[HISS] Si_2O≡Si• dangling bond with added SH, near the HfSiO₄/Si(001) interface, 0.6 Å into the Si from interface 2, the lower (001) face of Si against HfSiO4 (remark: one site in one model; the site was built around H, so may be tight; a lower structure may be missing; not checked against measurements): passivation reaction energy (negative if exothermic) exchanging atoms with orthorhombic S8 and H2 molecules (Fermi level at mid-gap of Si) = -1.50 eV, passivation reaction energy (negative if exothermic) from H2S, releasing 1/2 H2 (Fermi level at mid-gap of Si) = -1.00 eV
[HISS] N3≡Ga• + SH near the polar-face SiO₂/GaN interface, 0.7 Å into the GaN from interface 1, the Ga face, (0001), of GaN against SiO2 (remark: one site in one model; the site was built around H, so may be tight; a lower structure may be missing; the passivant also bonds to other atoms; its depth differs with its charge; not checked against measurements): passivation reaction energy (negative if exothermic) exchanging atoms with orthorhombic S8 and H2 molecules (Fermi level at mid-gap of GaN) = -0.39 eV, passivation reaction energy (negative if exothermic) from H2S, releasing 1/2 H2 (Fermi level at mid-gap of GaN) = 0.10 eV
[r²SCAN] an O vacancy with added SH near the interface of amorphous SiO2 on amorphous InGaZnO4, 0.8 Å into the amorphous InGaZnO4 from interface 1 (remark: one site in one model; a lower structure may be missing; the passivant doesn't stay bonded at the defect; includes a wider rearrangement of the stack; an unsure charge correction; not checked against measurements): passivation reaction energy (negative if exothermic) exchanging atoms with orthorhombic S8 and H2 molecules (Fermi level at mid-gap of amorphous InGaZnO4) = -2.04 eV, passivation reaction energy (negative if exothermic) from H2S, releasing 1/2 H2 (Fermi level at mid-gap of amorphous InGaZnO4) = -1.76 eV